Calculated properties

Calculations on KSr2IrH8 in P-3m1 with DFT (r2SCAN) yield an electron density-of-states effective mass of 4.1 m0, an effective density of states in the conduction band at 300 K of 2.1e+20 cm⁻³, a gap to the next-higher conduction band of 1.18 eV, a m_h of 0.61 m0, a hole density-of-states effective mass of 0.62 m0 and a VB effective density of states at 300 K of 1.2e+19 cm⁻³.

With DFT (r2SCAN), we obtain for GaAlS3 in #62 an electron density-of-states effective mass of 1.4 m0, an effective density of states in the conduction band at 300 K of 4.4e+19 cm⁻³, a gap to the next-higher conduction band of 0.00 eV, a m_h of 2.0 m0, a hole density-of-states effective mass of 3.4 m0 and a VB effective density of states at 300 K of 1.6e+20 cm⁻³.